Q: What does HSE06 hybrid DFT give for the SrMnRhGe₂ (100) surface (I4̄m2) (4.1 Å slab)?
A: The net magnetic moment is 0.85 μB/atom.

Task: estimate the HSE06 hybrid DFT result for Ru₃Co₃Ni₂ (Pmm2).
Answer: net magnetic moment 0.96 μB/atom

Q: What does HSE06 hybrid DFT give for diiron silicide (Fe₂Si) (P6̄2m)?
A: The net magnetic moment is 1.52 μB/atom.

Task: estimate the DFT-LDA result for MgFeIr2 (Fm-3m).
Answer: net magnetic moment 1.01 μB/atom